Simulation summary

- 2H-AlN, point defect Os_Al, charge 0, spin 1/2, about Cs symmetry, nucleus: N with 3 Al at 1.86 to 1.88 Å and 1 Os at 2.00 Å, 2.0 Å from the atom with the most spin: DD-PBE0 on HSE06 geometries a_iso(¹⁴N) 2.89 MHz, ¹⁴N dipolar HFCC A_dip (A∥ = A_iso + 2A_dip) 3.06 MHz, quadrupolar coupling constant CQ for nitrogen-14 -1.22 MHz, N↑ − N↓ in the atom's Voronoi cell 0.048 electrons
- c-BN, C_N-H_i complex, charge -1, spin 1/2, about Cs symmetry, nucleus: N with 4 B at 1.55 to 1.57 Å, 2.54 Å from the atom with the most spin: hybrid DFT (HSE06) (remark: this charge is never the stable one) a_iso(¹⁴N) 9.31 MHz, ¹⁴N dipolar HFCC A_dip (A∥ = A_iso + 2A_dip) 0.60 MHz, quadrupolar coupling constant CQ for nitrogen-14 -0.14 MHz, electric field gradient asymmetry parameter 0.44, N↑ − N↓ in the atom's Voronoi cell 0.016 electrons, local s-channel spin population (PAW-sphere projection) 0.003 electrons
- alpha-GaN, Cd_Ga-Ga_i complex, charge +1, spin 1/2, about Cs symmetry, nucleus: N with 5 Ga at 2.00 to 2.17 Å, 2.02 Å from the atom with the most spin, mean of 2 alike: PBEsol on HSE06 geometries (remark: this charge is never the stable one) a_iso(¹⁴N) 36.3 MHz, ¹⁴N dipolar HFCC A_dip (A∥ = A_iso + 2A_dip) 2.47 MHz, quadrupolar coupling constant CQ for nitrogen-14 0.70 MHz, N↑ − N↓ in the atom's Voronoi cell 0.059 electrons